{"compound": "monoclinic rubidium tantalate", "space_group": "C2/m", "system": "Cl_O center, 4i position, fractional coordinates 0.33, 0, 0.91", "method": "r²SCAN with HSE06 band edges", "unpaired electrons (charge +1)": 0.00, "unpaired electrons (charge 0)": 1, "unpaired electrons (charge -1)": 0.00}
{"compound": "disodium triselenide", "space_group": "Pnma", "system": "V_Na center", "method": "r²SCAN with HSE06 band edges", "remark": "further charges may be stable", "unpaired electrons (charge 0)": 1, "unpaired electrons (charge -1)": 0.00}
{"compound": "LaSiBO5", "space_group": "P31", "system": "Mg on La's site", "method": "r²SCAN with HSE06 band edges", "remark": "further charges may be stable", "zero phonon line (electron capture at charge 0) [eV]": 5.53, "relaxation energy (electron capture at charge 0) [eV]": 1.54, "mean phonon energy (electron capture at charge 0) [meV]": 102, "classical barrier to nonradiative capture (electron capture at charge 0) [eV]": 2.58, "emission peak if radiative (electron capture at charge 0) [eV]": 3.99, "emission width at 300 K (electron capture at charge 0) [eV]": 0.95}
{"compound": "lanthanum oxycyanamide", "space_group": "P-3m1", "system": "(10-10) facet, half a plane of CN2 termination above LaO, from the bulk band edges", "method": "r²SCAN", "ionization energy [eV]": 5.71}
{"compound": "AlAs", "system": "Ag migration by the interstitial mechanism, zinc-blende, charge +1", "method": "r²SCAN", "migration barrier (in all three dimensions) [eV]": 0.30}
{"compound": "CrB-type tantalum monoboride", "system": "V_Ta^{0} center, under tantalum-rich conditions", "method": "r²SCAN", "defect formation energy [eV]": 4.64}
{"compound": "antiperovskite MgCo3C", "system": "(110) facet, half a plane of Co termination above MgCoC", "method": "r²SCAN", "surface energy [J/m2]": 2.32}
{"compound": "GdTi0.5Cr0.5O3", "space_group": "Pnma", "system": "random alloy", "method": "r²SCAN+U", "mean sizes of spin moments in atomic spheres (Gd) [μB]": 6.84, "mean sizes of spin moments in atomic spheres (Cr) [μB]": 2.43, "mean sizes of spin moments in atomic spheres (Ti) [μB]": 0.65}